{"formula": "MgMn2O8", "sg": "P-3m1", "case": "sheet, 3 layers", "xc": "mTASK", "calculated bandgap energy [eV]": 2.35}
{"formula": "MgSn7O8", "sg": "Amm2", "xc": "HSE06+D3(BJ)", "calculated bandgap energy [eV]": 1.40}
{"formula": "Y2PtTe", "case": "slab cut parallel to the (11-20) plane, about 12 Å thick (on the ordered crystal's own axes), with Ni for the outermost Pt", "xc": "HSE", "calculated bandgap energy [eV]": 0.00}
{"formula": "BiTaO4", "sg": "Cm", "xc": "HISS", "calculated bandgap energy [eV]": 4.81, "experimental value": "BiTaO4 (phase not stated): band gap 2.7 eV"}
{"formula": "BaCaNi(010) surface", "sg": "P21/m", "case": "4.2 Å film", "xc": "r²SCAN", "calculated bandgap energy [eV]": 0.00}
{"formula": "Zr4PtAg(110) surface", "sg": "P4/mmm", "case": "9.4 Å film", "xc": "HSE", "calculated bandgap energy [eV]": 0.00}
{"formula": "AlB3N4(11-20) surface", "sg": "R3m", "case": "4.0 Å film", "xc": "HSE", "calculated bandgap energy [eV]": 2.08}
{"formula": "Ti4Zr2Co5Rh", "sg": "I4/mmm", "xc": "HSE12", "calculated bandgap energy [eV]": 0.00}
{"formula": "BaZnBiSb", "sg": "I4/mmm", "case": "(100) surface, 11.3 Å film", "xc": "HISS", "calculated bandgap energy [eV]": 0.00}
{"formula": "Cr2AgS4", "sg": "C2/m", "xc": "HSE12", "calculated bandgap energy [eV]": 0.00}
{"formula": "Ta2MoAl8Ni", "sg": "P3m1", "xc": "N12-SX", "calculated bandgap energy [eV]": 0.00}
{"formula": "V2In(100) surface", "sg": "I4/mmm", "case": "6.3 Å film", "xc": "HSE", "calculated bandgap energy [eV]": 0.00}
{"formula": "Ga2AlAs3", "sg": "C2", "case": "(100) surface, 6.0 Å film", "xc": "HSE", "calculated bandgap energy [eV]": 0.87}
{"formula": "ZrAu2", "case": "slab cut parallel to the (100) plane, about 7 Å thick", "xc": "r²SCAN", "calculated bandgap energy [eV]": 0.00}
{"formula": "CdS", "sg": "R3m", "xc": "GAM", "calculated bandgap energy [eV]": 1.55, "experimental value": "CdS (P63mc): band gap 2.4 eV (295 K)"}
{"formula": "Hf5PtZn4", "sg": "P4/mmm", "xc": "DFT-LDA", "calculated bandgap energy [eV]": 0.00}